Calculated properties

crystal	system	functional	remark	result
ligand loss from Hf(N(CH3)2)2* to give Hf(N(CH3)2)* and N(CH3)2* on hafnium/nitrogen-terminated HfN(100)	-	harmonic transition-state theory on rev-vdW-DF2	this method missed its lab check on barriers; the program warned about an electronic state	200 °C forward rate constant, log10(k/s⁻¹) -2.9; 300 °C forward rate constant, log10(k/s⁻¹) -0.2; 400 °C forward rate constant, log10(k/s⁻¹) 1.8; log10 of the reverse reaction rate per site in s⁻¹ at unit coverages and 300 °C 9.2
amorphous InGaZnO4 (cooled at 270 K/ps)	O atom (bonded to 2 Ga and 2 Zn; 3.54 Å from the defect) at an O vacancy holding one H (charge -1; as H on metal; the missing O was bonded to 1 In, 1 Ga and 1 Zn; nearest metals Zn at 1.6 Å, In at 2.0 Å, Ga at 2.5 Å, Zn at 3.1 Å and Zn at 3.5 Å)	r2SCAN	not checked against measurements; a learned potential made the glass; it may ionize in a larger cell; metals trap two of the electrons, and in HSE06 such forms are almost never as stable as charge +1; includes a lasting rearrangement of the glass; without the cell's charged background, about 0.2 eV higher per unit of positive charge; with the core hole its sign may differ	O 1s binding energy shift in the initial-state approximation, relative to the O mean in the pristine film 0.35 eV; initial-state O 1s core-level binding energy shift relative to the same atom in the defect-free structure -0.04 eV